Simulation summary

Formula  Case  Method  Remark  Result
amorphous InGaZnO4 of low density (5.53 g/cm³)  metal with a share of the trapped electrons at an O vacancy holding one H (charge -1; with two electrons trapped on metals)  LAK ΔSCF on r2SCAN geometries  not checked against measurements; a learned potential made the glass; some sites may ionize in a larger cell; some sites aren't minima in HSE06; some sites include a lasting rearrangement of the glass; most sites are probably less stable than at charge +1  1-standard-deviation spread of the In 3d XPS chemical shift over the 32 sites at which that atom is indium 0.29 eV; 1-standard-deviation spread of the Zn 2p XPS chemical shift over the 12 sites at which that atom is zinc 0.39 eV
In-Zn-O in the amorphous phase (In:Zn at. ratio 1:5)  metal with a share of the trapped electrons at an O vacancy holding one H (charge -1; with two electrons trapped on metals)  HSE06 ΔSCF on r2SCAN geometries  not checked against measurements; a learned potential made the glass; most sites may ionize in a larger cell; some sites include a lasting rearrangement of the glass; most sites are probably less stable than at charge +1  1-standard-deviation spread of the In 3d XPS chemical shift over the 10 sites at which that atom is indium 0.16 eV; 1-standard-deviation spread of the Zn 2p XPS chemical shift over the 22 sites at which that atom is zinc 0.38 eV
amorphous indium gallium zinc oxide with an atomic ratio of In:Ga:Zn = 4:2:3  metal with a share of the trapped electrons at interstitial H (charge -1; with two electrons trapped on metals)  r2SCAN ΔSCF  not checked against measurements; a learned potential made the glass; most sites may ionize in a larger cell; some sites include a lasting rearrangement of the glass; most sites are probably less stable than at charge +1  1-standard-deviation spread of the In 3d XPS chemical shift over the 30 sites at which that atom is indium 0.28 eV
amorphous indium gallium zinc oxide with an atomic ratio of In:Ga:Zn = 5:1:6  nearest metal to an H on metal at an O vacancy holding one H (charge +1)  LAK ΔSCF on r2SCAN geometries  not checked against measurements; a learned potential made the glass; some sites include a lasting rearrangement of the glass  1-standard-deviation spread of the In 3d XPS chemical shift over the 7 sites at which that atom is indium 0.13 eV; 1-standard-deviation spread of the Zn 2p XPS chemical shift over the 8 sites at which that atom is zinc 0.12 eV
amorphous In-Ga-Zn oxide (In:Ga:Zn = 2:1:2)  nearest metal to an H on metal at an O vacancy holding one H (charge -1; with two electrons trapped on metals)  HSE06 ΔSCF on r2SCAN geometries  not checked against measurements; a learned potential made the glass; most sites may ionize in a larger cell; some sites aren't minima in HSE06; some sites include a lasting rearrangement of the glass; most sites are probably less stable than at charge +1  1-standard-deviation spread of the In 3d XPS chemical shift over the 10 sites at which that atom is indium 0.19 eV
In-Zn-O in the amorphous phase (In:Zn at. ratio 5:1)  nearest metal to an H on metal at an O vacancy holding one H (charge -1; with two electrons trapped on metals)  HSE06 ΔSCF on r2SCAN geometries  not checked against measurements; a learned potential made the glass; most sites may ionize in a larger cell; some sites aren't minima in HSE06; most sites are probably less stable than at charge +1  1-standard-deviation spread of the In 3d XPS chemical shift over the 11 sites at which that atom is indium 0.32 eV